formula	case	functional	remark	result
SiO2 on Si(001) (model 3)	Si dangling bond (backed by three Si, a centre of the Pb family) with added Br near the interface, 0.9 Å into the Si from interface 1	HISS	one site in one model; shallow levels aren't counted; a lower structure may be missing	stable charge across the gap of Si 0.00 e
a-InGaO (In:Ga = 1:1)	O atom (bonded to 2 In and 1 Ga; 2.83 Å from the defect) at an O vacancy with one H 4.3 Å away (charge -1; as H on metal; the missing O was bonded to 1 In and 2 Ga; the metals nearest to the vacant site are Ga at 1.6 Å, Ga at 1.7 Å, In at 1.8 Å, Ga at 2.7 Å and Ga at 4.2 Å)	HSE06 on r2SCAN geometries	such values missed their lab check; a learned potential made the glass; metals trap two of the electrons, and in HSE06 such forms are almost never as stable as charge +1	quadrupole coupling C_Q of ¹⁷O 4.64 MHz
the aqueous cleavage of the Si-N bond of Si(NHSiH3)2(NH2)-NH2 (a cluster model of silicon nitride) by HO2⁻ (keeping its O-O bond)	3 further explicit waters, etchant at 1 mol/L, associative path	r2SCAN-D4/SMD//B3LYP-D4	this method missed its lab check; the change with temperature is unreliable; ωB97M-V's Si-N barriers are far below those from measured etch rates	log10 of the Eyring rate per bond in s⁻¹ (80 °C, 1 mol/L of etchant) 6.3
amorphous multicomponent oxide with In, Ga and Zn cations in a mole ratio of 1:2:1	O atom (bonded to 2 Ga; to 2 Ga and 1 Zn without the defect; 2.73 Å from the defect) at an O vacancy (charge +2; the missing O was bonded to 1 In, 1 Ga and 1 Zn; nearest metals In at 2.1 Å, Zn at 2.3 Å, Ga at 2.6 Å, Ga at 3.7 Å and Ga at 3.9 Å)	r²SCAN	not checked against measurements; a learned potential made the glass; without the cell's charged background, about 0.2 eV higher per unit of positive charge; with the core hole its sign may differ	initial-state O 1s binding-energy shift (relative to its element's mean in the defect-free film) -0.28 eV; initial-state O 1s binding-energy shift (relative to the same atom without the defect) 0.10 eV